Calculated properties

We ran GGA-PBEsol on monoclinic Mg2La2Ag3AuGa2 (C2, monoclinic) and found that its Debye temperature (elastic) is 172.7 K. We ran rVV10 on monoclinic YTeH (C2/m, monoclinic) (remark: doubtful) and found that its harmonic mean of the directional hole effective masses is 0.735 m₀. We ran LDA on triclinic In4AlBi4Sb (P1, triclinic) (remark: doubtful: it includes the strain energy of another functional's geometry) and found that its energy of mixing ΔE_mix (reference states: In4AlSb5 and In4AlBi5, both in space group I-4) is 1.350 meV/atom. We ran GGA-PBEsol on B4P3Sb (Amm2) and found that its calculated E_g is 0.36 eV.